Computed values

## interstitial hydrogen in amorphous InGaZnO$_{4}$, 168-atom sample no. 5
HISS + transition-state theory with r2SCAN prefactors results
remark: a learned potential made the glass; the activation energy is too high, to judge by measurements; the highest saddle's energy is only estimated
log10 of the defect's diffusivity in cm²/s (charge +1, at 100 °C): -18.2
log10 of the defect's diffusivity in cm²/s (charge +1, at 200 °C): -14.8
log10 of the defect's diffusivity in cm²/s (charge +1, at 300 °C): -12.6
log10 of the defect's diffusivity in cm²/s (charge +1, at 400 °C): -11.0